crystal	system	functional	remark	result
single-silanol-terminated (101) surface of α-cristobalite SiO₂ with a hydroxyl density of 4.9 nm⁻²	etch step (*O)3Sn(OH) + HF(g) → (*O)3SnF + H2O(g) (HF replacing OH; Sn in place of the reacting Si atom), in-plane cell area of 1.63 nm²	RPBE//r2SCAN+rVV10	not checked against measurements	reaction energy (from the separated reactants to the separated products) -0.25 eV; reaction energy (from the separated reactants to the adsorbed products, before desorption) -0.61 eV; desorption energy of the gaseous product 0.36 eV
hydroxyl-covered (1̄11) face of monoclinic-phase HfO₂ with 2.3 singly coordinated and 2.3 bridging OH species per nm²	reaction HfCl4 → HfCl3* + Cl*, supercell area of 1.31 nm²	rev-vdW-DF2//r2SCAN+rVV10	not checked against measurements; other bonds change too	reaction energy (from the separated reactants to the adsorbed products) -2.39 eV
loss of a C atom from COH* to the Al-terminated Al₃Ti(110) surface, leaving OH* + C*	-	optB88-vdW//rev-vdW-DF2	not checked against measurements	reaction energy (each species adsorbed separately) -1.37 eV
elementary step CHCHCH* + O* → CHCHC* + OH* on Rh(211)	-	rev-vdW-DF2	not checked against measurements	reaction energy (each species adsorbed separately) -0.64 eV
wurtzite CoO(0001) with 5.7 bridging OH per nm² (a model of cobalt's native oxide)	reaction O-H* + Ru(tmm)(CO)3 → O-Ru(CO)3(tmm·H)* (Ru(tmm)(CO)3 = tricarbonyl(trimethylenemethane)ruthenium) at a full inhibitor layer of acetylacetone (enol) (bound by Hacac + OH* → C5H7O2* + H2O; 2.8 per nm²), 1.40 nm² cell	optB88-vdW//r2SCAN+rVV10	not checked against measurements; other bonds change too; this method nearly closes the oxide's gap	reaction energy (from the separated reactants to the adsorbed products) -0.13 eV
H/Si(001)-(2×1), H-covered everywhere but the reaction site	reaction BCl3(g) → BCl2* + Cl* (dissociative adsorption) at neighbouring atoms of two dimers in one row (bare Si and bare Si), surface supercell of 2.36 nm²	HSE06-D3(BJ)//r2SCAN+rVV10	not checked against measurements	reaction energy (from the separated reactants to the product) -2.70 eV
transformation of surface-bound Ta(NH)F₂ into surface-bound Ta(HF)NF on the nitrogen-terminated (101̄1) face of epsilon-TaN	-	optB88-vdW//rev-vdW-DF2	this method puts whole depositions too far uphill	reaction energy (each species adsorbed separately) 1.88 eV
the reaction CH3CH* → CH3* + CH* on Si-terminated Mo5Si3(110)	-	rev-vdW-DF2	not checked against measurements	reaction energy (each species adsorbed separately) -0.13 eV